Calculated properties

| Crystal | Symmetry | System | Functional | Remark | Formation energy [eV/atom] |
|---|---|---|---|---|---|
| Br$_6$PtSr | R$\bar{3}$, no. 148 | - | PET-OMat-S (machine-learned potential) | - | -1.07 |
| HfN$_4$VZr$_2$ | C2, no. 5 | in the ferromagnetic phase | OFR2 | doubtful: it includes the strain energy of another functional's geometry | -1.77 |
| Nb4AlGeC2 | P-6m2 | - | PET-OMat-S (machine-learned potential) | - | -0.55 |
| MgSn2As2 | R-3m | - | r²SCAN+D3(BJ) | doubtful: it includes the strain energy of another functional's geometry | -0.28 |
| NpGa2 | Fd-3m | - | MACE-MPA-0 (machine-learned potential) | - | -0.20 |
| AlLiS$_2$ | R$\bar{3}$m, no. 166 | - | HSE06 | - | -1.19 |
| BCFeNb | P4/nmm, no. 129 | - | GAM | doubtful | 0.03 |
| Pd4Ag5 | Immm | - | HSE06 | - | -0.11 |
| AgMnTe$_2$Tl | F222, no. 22 | - | HSE06 | - | -0.48 |
| AlGaPt$_2$Sr | I$\bar{4}$m2, no. 119 | - | OFR2 | - | -0.93 |
| Hf3Co2Cu3 | P-62m | - | r2SCAN | - | -0.19 |
| CuF$_6$Rb$_2$Rh | Fm$\bar{3}$m, no. 225 | - | PET-MAD-S 1.6+D3(BJ) (machine-learned potential) | - | -2.29 |
| ordered HgS$_{0.5}$Se$_{0.5}$ | I4$_1$/amd, no. 141 | - | TM | doubtful: it includes the strain energy of another functional's geometry | -0.07 |
| GaI$_4$In$_2$Rb | P2/m, no. 10 | - | GAM | - | -0.84 |
| HfPtSnTe$_6$ | Cm, no. 8 | - | r2SCAN | - | -0.48 |
| Fe$_3$Ni$_{12}$Pt | P4/mmm, no. 123 | - | PET-OMat-S (machine-learned potential) | - | -0.08 |